We ran r2SCAN on an In atom (with a share of the trapped electrons; neighbours O at 2.09, 2.20, 2.20 and 2.26 Å; nearest metal Zn at 2.61 Å; 4.48 Å from the defect) at interstitial H (charge -1; as a hydroxyl; nearest metals Zn at 2.4 Å, Zn at 2.4 Å, Zn at 2.6 Å, Ga at 2.7 Å and Ga at 2.8 Å) in amorphous InGaZnO_x (In/Ga/Zn molar ratio 1/3/6) (remark: such values missed their lab check, which had only other elements; a learned potential made the glass; metals trap two of the electrons, and in HSE06 such forms are almost never as stable as charge +1; includes a lasting rearrangement of the glass) and found that its ¹¹⁵In C_Q is -236 MHz and its electric field gradient asymmetry parameter is 0.76.